MACE-MPA-0 (machine-learned potential) predicts that Cl incorporated on the S sublattice (site 1 of 2) in ordered SnS1.5Te0.5 (Ima2) (1 in every 12 substituted) has a substitution energy of -0.8 eV.
PBE+D3(BJ) predicts that O incorporated on the N sublattice in Al2Ga2NP3 (C2) (1 in every 4 substituted) (remark: doubtful: it includes the strain energy of another functional's geometry) has a substitution energy of -1.2 eV.
PET-OMat-S (machine-learned potential) gives P incorporated on the Sb sublattice in ordered AlAs0.5Sb0.5 (P-4m2) (1 in every 8 substituted) a substitution energy of -0.9 eV.
rev-vdW-DF2 predicts that Sn incorporated on the Si sublattice in PdHfSi (Pnma) (1 in every 8 substituted) (remark: doubtful: it includes the strain energy of another functional's geometry) has a substitution energy of 1.8 eV.